First-principles data

r²SCAN predicts that YTi5 [P-62m] has a (ρλ)_max (worst transport axis) of 24.2 ×10⁻¹⁶ Ω m².
r²SCAN gives Sc5AuGa4 [P4/mmm] an imaginary part of the interband dielectric function at 3 eV of 14 and an imaginary part of the interband dielectric function at 5 eV of 8.8.
r²SCAN gives Mg8Rh2Bi3 [Cmmm] a ratio of absorption cross-section to particle volume for a small sphere suspended in water at wavelengths of 400 to 700 nm of 17 μm²/μm³ and a ratio of absorption cross-section to particle volume for a small sphere suspended in water at wavelengths of 700 to 1350 nm of 5.2 μm²/μm³.
r²SCAN gives FeNi6Pd2 [C2/m] a main component Vzz of the EFG tensor at Fe of 0.68 ×10²¹ V/m², a ηQ(Fe) of 0.87, a main component Vzz of the EFG tensor at Pd of -0.97 ×10²¹ V/m², a ηQ(Pd) of 0.79, an absolute value of eQV_zz/h at the palladium nucleus of 15.5 MHz and a max. NQR freq. (Pd) of 4.25 MHz.